Computed values

Within DFT-r2SCAN, AlIn$_{3}$O$_{6}$ (space group R3, no. 146) is found to have a formation energy of -2.16 eV per atom.

In$_{2}$Zn$_{3}$F$_{8}$ (space group C2/m, no. 12) was studied in DFT-HSE06, where its calculated least direct gap equals 3.74 eV.

Ca6La6Ga18GeO6S35 (space group P1) was studied in DFT-HSE06, where its density equals 3.77 g/cm³.

ZnHg$_{3}$F$_{4}$ (space group P2$_{1}$/c, no. 14) was studied in r²SCAN+rVV10, where its volume equals 16.0 Å³ per atom.

NiCo$_{28}$ (space group I-43m, no. 217) was studied in DFT-r2SCAN, where its largest atomic moment equals 2.07 μB, its magnetisation equals 1.92 T, its size of the spin polarisation at Fermi level equals 67 % and its lead of parallel spins over the best other order equals 128 meV per magnetic atom.

TiHfMg$_{2}$O$_{6}$ (space group R3, no. 146) was studied in r²SCAN+U, where its volume equals 10.8 Å³ per atom.

Within DFT (LDA), ZnIr$_{2}$Os$_{3}$Si$_{4}$ (space group R-3m, no. 166) (compare: mixture) is found to have a volume in LDA of 12.59 Å³ per atom and a formation energy in LDA of -0.406 eV per atom.

Within r²SCAN+U ΔSCF, scaled to measurement, LiBa4Lu3H6O6 (space group Im-3m) is found to have an estimated energy of Ce³⁺'s lowest 4f-5d absorption of 2.09 eV.

Ti7Ta5Pd16 (space group P4/mmm) was studied in DFT-r2SCAN, where its bulk modulus equals 185 GPa.

Within DFT-r2SCAN, a dilute Mn impurity in B1 HfC is found to have a heat of solution of Mn on Hf's site of 1.52 eV, a heat of solution of Mn on Hf's site at saturation of 1.63 eV, a change of volume by one atom of Mn on Hf's site of -5.4 Å³ and a binding energy of Mn on Hf's site with a vacancy of 0.67 eV.

Within DFT-r2SCAN, Ni8Sb11Te5 (space group R3) is found to have a bulk modulus of 91 GPa.

Mg3In2Si3O12 (space group Ia-3d) was studied in DFT-r2SCAN, where its formation energy equals -2.66 eV per atom.

a Sn$_{2}$Rh$_{3}$RuFe$_{2}$(110) slab (space group Pn-3m, no. 224) was studied in DFT-r2SCAN, where its surface energy equals 1.47 J/m².

Hf$_{2}$AlCuN$_{4}$ (space group P3m1, no. 156) was studied in DFT-r2SCAN, where its density equals 8.55 g/cm³, its energy above competing phases equals 46 meV/atom and its cohesive energy equals 6.38 eV/atom.

Within r²SCAN+rVV10, Zr$_{4}$Sc$_{8}$Cs$_{3}$O$_{8}$N$_{8}$ (space group P321, no. 150) is found to have a calculated band gap of 0.00 eV.

Rh$_{2}$CdS$_{4}$ (space group Fd-3m, no. 227) was studied in DFT-r2SCAN, where its net magnetic moment equals 0.00 μB per atom.